Simulation summary

PBE gives HfKAsTe [#160] a density of 5.97 g/cm³, an energy above competing phases of 73 meV/atom and a cohesive energy of 4.05 eV/atom. r2SCAN gives GdVO4 [I41/a] a density of 6.18 g/cm³, an energy above competing phases of 22 meV/atom and a cohesive energy of 6.57 eV/atom. Experimentally, GdVO4 (zircon, I41/amd) has a density of 5.48 g/cm³ (single crystal). r2SCAN gives SnGa₃Pt₂Li₂ [#160] a density of 9.94 g/cm³, a cohesive energy of 3.85 eV/atom and a states at Fermi level of 0.19 per eV per atom. r2SCAN predicts that ZrMn2 [Fd-3m] has a density of 6.74 g/cm³. r2SCAN+D4 predicts that MoO2(OH)2 [Fmm2] has a density of 3.61 g/cm³. Experiment gives MoO2(OH)2 (phase not stated) a density of 3.11 g/cm³. r2SCAN gives CrTl₂NaF₆ [#225] a density of 6.66 g/cm³, an energy above competing phases of -54 meV/atom and a cohesive energy of 4.10 eV/atom. r2SCAN+rVV10 gives K₂SbF₅ [#63] a density of 3.77 g/cm³, an energy above competing phases of -47 meV/atom and a cohesive energy of 4.00 eV/atom. PBE predicts that Cd₂Ca [#227] has a density of 5.66 g/cm³, an energy above competing phases of 20 meV/atom, a cohesive energy of 1.46 eV/atom and a states at Fermi level of 0.55 per eV per atom. r2SCAN predicts that VNb₂O₄ [#164] has a density of 6.26 g/cm³, an energy above competing phases of 232 meV/atom and a cohesive energy of 6.40 eV/atom. r2SCAN+U predicts that CoLiF₄ [#109] has a density of 3.74 g/cm³ and an energy above competing phases of 22 meV/atom. PBEsol predicts that Fe₄K₃S₆ [#12] has a density of 3.42 g/cm³ and a states at Fermi level of 0.73 per eV per atom. PBE gives LiGe₄P₃ [#38] a density of 3.76 g/cm³, an energy above competing phases of 45 meV/atom, a cohesive energy of 3.50 eV/atom and a states at Fermi level of 0.049 per eV per atom. r2SCAN predicts that BiSrRb [#129] has a density of 4.40 g/cm³, an energy above competing phases of 14 meV/atom and a cohesive energy of 2.48 eV/atom. PBEsol predicts that Pt₂RuPa₃P₃ [#187] has a density of 13.01 g/cm³ and a states at Fermi level of 0.62 per eV per atom. r2SCAN gives FeAsSe [#10] a density of 7.17 g/cm³, a cohesive energy of 3.55 eV/atom and a states at Fermi level of 0.141 per eV per atom. Experiment gives FeAsSe (arsenopyrite type, P21/c) a density of 7.24 g/cm³ (298 K, X-ray density). r2SCAN+rVV10 gives SnCs₃F₅ [#36] a density of 4.73 g/cm³ and a cohesive energy of 3.96 eV/atom. PBE gives ZnLi₇B₂ [#174] a density of 1.51 g/cm³, an energy above competing phases of 47 meV/atom, a cohesive energy of 2.55 eV/atom and a states at Fermi level of 0.20 per eV per atom. r2SCAN+U predicts that CsFeSi2O6 [P1] has a density of 3.52 g/cm³. r2SCAN+U predicts that CoNiF₄ [#109] has a density of 4.69 g/cm³ and an energy above competing phases of 0 meV/atom. r2SCAN predicts that Pd₂Y [#227] has a density of 8.95 g/cm³, an energy above competing phases of 99 meV/atom, a cohesive energy of 4.91 eV/atom and a states at Fermi level of 0.42 per eV per atom. r2SCAN predicts that Nb₃Ba₂NaO₁₀ [#38] has a density of 5.31 g/cm³, an energy above competing phases of 40 meV/atom and a cohesive energy of 6.31 eV/atom. PBE gives Ta₂CaO₆ [#26] a density of 6.92 g/cm³, an energy above competing phases of 21 meV/atom and a cohesive energy of 7.10 eV/atom. PBE gives Sc4Fe5Co3 [P2] a density of 6.23 g/cm³, an energy above competing phases of -3 meV/atom, a cohesive energy of 4.99 eV/atom and a states at Fermi level of 0.69 per eV per atom. r2SCAN+rVV10 gives Ra₂SeBr₂ [#62] a density of 6.03 g/cm³ and a cohesive energy of 4.15 eV/atom. r2SCAN+rVV10 gives CsCu2ICl2 [Cmcm] a density of 4.60 g/cm³, an energy above competing phases of 8 meV/atom and a cohesive energy of 3.26 eV/atom. r2SCAN gives U₄CaO₁₃ [#2] a density of 7.10 g/cm³ and a cohesive energy of 6.63 eV/atom. r2SCAN+rVV10 gives MgCu₂I₄ [#121] a density of 4.94 g/cm³, an energy above competing phases of 55 meV/atom and a cohesive energy of 2.85 eV/atom. r2SCAN+U+rVV10 gives Fe₂MnO₂F₄ [#60] a density of 4.50 g/cm³ and an energy above competing phases of -12 meV/atom. r2SCAN gives IrZnBa₂O₆ [#225] a density of 7.87 g/cm³ and a cohesive energy of 4.98 eV/atom. r2SCAN gives ThLi₂N₂ [#164] a density of 7.00 g/cm³, an energy above competing phases of -114 meV/atom and a cohesive energy of 4.95 eV/atom. As measured, ThLi2N2 (P-3) has a density of 6.98 g/cm³ (X-ray density). r2SCAN+rVV10 gives WO₂Cl₂ [#9] a density of 4.62 g/cm³, an energy above competing phases of -18 meV/atom and a cohesive energy of 5.16 eV/atom. Experimentally, WO2Cl2 (orthorhombic) has a density of 4.67 g/cm³ (298 K). r2SCAN predicts that WTeO₆ [#14] has a density of 6.86 g/cm³ and a cohesive energy of 5.01 eV/atom.